[DFT-r2SCAN] D019 Ni3Zr in P63/mmc, neutral V_Zr defect, Ni-rich limit, 24-atom supercell: formation energy = 3.5 eV
[DFT-PBE] AlNbRu2 in P4/mmm (remark: without LO-TO splitting): highest zone-center phonon = 360 cm⁻¹